Er<sub>3</sub>Fe<sub>5</sub>O<sub>12</sub> in Ia-3d by DFT-r2SCAN => mass per unit volume 6.99 g/cm3, decomposition energy (negative if stable) -9 meV atom⁻¹; vs measured: density 6.87 g/cm³ (garnet, X-ray density)
Al<sub>2</sub>O<sub>2</sub>Sc<sub>5</sub> in Imma by DFT-r2SCAN => mass per unit volume 3.14 g/cm3, decomposition energy (negative if stable) 104 meV atom⁻¹, E<sub>coh</sub> per atom 5.27 eV atom⁻¹, density of states at the Fermi level 0.60 per eV per atom
AlSe<sub>3</sub>Y<sub>4</sub> in Pm-3m by DFT-r2SCAN => mass per unit volume 5.18 g/cm3, decomposition energy (negative if stable) 18 meV atom⁻¹, E<sub>coh</sub> per atom 5.10 eV atom⁻¹, density of states at the Fermi level 0.30 per eV per atom
Fe3Ni in Fm-3m by DFT-r2SCAN => mass per unit volume 8.10 g/cm3, decomposition energy (negative if stable) 27 meV atom⁻¹, E<sub>coh</sub> per atom 4.70 eV atom⁻¹, density of states at the Fermi level 0.69 per eV per atom
GaO<sub>6</sub>Y<sub>3</sub> in Cmc2<sub>1</sub> by r2SCAN+rVV10 => mass per unit volume 5.45 g/cm3, decomposition energy (negative if stable) 0 meV atom⁻¹, E<sub>coh</sub> per atom 6.80 eV atom⁻¹
Ni3ZnB2 in C2/m by DFT-r2SCAN => mass per unit volume 7.93 g/cm3, decomposition energy (negative if stable) -14 meV atom⁻¹, E<sub>coh</sub> per atom 4.93 eV atom⁻¹, density of states at the Fermi level 0.31 per eV per atom
MnFe2Cl8 in C2/m by r2SCAN+U+rVV10 => mass per unit volume 2.95 g/cm3, decomposition energy (negative if stable) 43 meV atom⁻¹
Ga<sub>9</sub>Rh<sub>3</sub>Sm<sub>2</sub> in Cmcm by DFT-r2SCAN => mass per unit volume 8.75 g/cm3, decomposition energy (negative if stable) -53 meV atom⁻¹, density of states at the Fermi level 0.29 per eV per atom
GaAlSb2 in I-42d by DFT-r2SCAN => mass per unit volume 4.84 g/cm3, decomposition energy (negative if stable) 3 meV atom⁻¹, E<sub>coh</sub> per atom 3.13 eV atom⁻¹
CdBeTe2 in I-42d by r2SCAN+rVV10 => mass per unit volume 5.63 g/cm3, decomposition energy (negative if stable) 18 meV atom⁻¹, E<sub>coh</sub> per atom 3.03 eV atom⁻¹
Hg3Pb4 in I4/mmm by DFT-r2SCAN => mass per unit volume 12.09 g/cm3, decomposition energy (negative if stable) 26 meV atom⁻¹, E<sub>coh</sub> per atom 1.78 eV atom⁻¹, density of states at the Fermi level 0.42 per eV per atom
Ru3AlSi2 in Pmma by DFT-r2SCAN => mass per unit volume 8.46 g/cm3, decomposition energy (negative if stable) -3 meV atom⁻¹, E<sub>coh</sub> per atom 6.05 eV atom⁻¹, density of states at the Fermi level 0.17 per eV per atom